Calculated properties

Cl1 Cs1 O1 Rb2 (Amm2, orthorhombic) by r2SCAN+rVV10 => electrons per atom (filled shells, Cs 5p) 5.9, band centre from the valence band top (filled shells, Cs 5p) -9.35 eV, electrons per atom (filled shells, Rb 4p) 6.0, band centre from the valence band top (filled shells, Rb 4p) -11.89 eV, electrons per atom (filled shells, O 2p) 5.4, band centre from the valence band top (filled shells, O 2p) -0.69 eV